1. CuSi2P3 in Cc, No. 9, O_P defect, site 4a: 0.12 0.08 0.37: r²SCAN with HSE06 band edges (+/0) donor level above the valence band 0.95 eV, (+/0) donor level below the conduction band 0.03 eV
2. zinc hexafluorostannate in R-3, No. 148, V_F defect: DD-RSH-CAM (+/0) donor level above the valence band 7.92 eV, (+/0) donor level below the conduction band 2.83 eV, (0/-) acceptor level above the valence band 8.22 eV, (0/-) acceptor level below the conduction band 2.53 eV
3. TeSO5(001) in P-1, No. 2, terminated by O (out of SO), with O, O, S (out of SO) and O beneath, from the bulk band edges: r²SCAN+rVV10 ionisation energy 8.95 eV
4. Cu2HgO4 in I4_1/a, No. 88, V_Cu defect: r²SCAN with HSE06 band edges (remark: further charges may be stable) (+/-) transition level above the valence band 1.43 eV, (+/-) transition level below the conduction band 0.18 eV
5. Ni4Ir3(103) in I4/mmm, No. 139, Ni-terminated, with Ni and Ir beneath: DFT-r2SCAN electron work function 4.77 eV
6. strontium cobalt tungstate in P-1, No. 2, neutral V_Co defect, Co-rich regime: r²SCAN+U total moment difference (final − initial) 5 Bohr magnetons
7. Sr2In2O5 in C2/m, Sr on In's site: r²SCAN with HSE06 band edges (remark: further charges may be stable) emission bandwidth at 300 K for electron capture by a center of charge 0 0.64 eV
8. ZrNb3(PO4)6 in R3, (10-14) surface, ending in ZrNbO4 over O, from the bulk band edges: DFT-r2SCAN ionisation energy 4.61 eV
9. RbBSe3 in P2_1/c, No. 14, N_Se defect, 4e (0.04, 0.69, 0.86): r²SCAN+rVV10 with HSE06 band edges zero-phonon line for electron capture in charge state 0 1.68 eV, Franck-Condon shift dFC for capture of an electron by a center of charge 0 0.47 eV, mean energy of the phonons coupled to electron capture by a center of charge 0 62 meV, classical electron capture barrier for charge state 0 0.79 eV, peak emission energy Eem for electron capture at charge 0 (if radiative) 1.21 eV, emission bandwidth at 300 K for electron capture by a center of charge 0 0.44 eV
10. Hf2Pd2InSb in I-42d, (101) surface, ending in half a plane of Pd over HfSb: DFT-r2SCAN surface energy σ 1.70 J m⁻²
11. ordered Sb2Se1.5S1.5 in P2_1/m, No. 11, V_S defect, 2e (0.06, 0.25, 0.88): r²SCAN+rVV10 with HSE06 band edges (remark: further charges may be stable) emission linewidth at 300 K for hole capture by the -2 charge state 0.33 eV
12. 3R-NbSe2 in R3m, dilute Cu solute: r²SCAN+rVV10 (remark: it replaces Nb; with a chemical potential of -2.66 eV for the replaced atom) impurity solution energy relative to its pure element 1.31 eV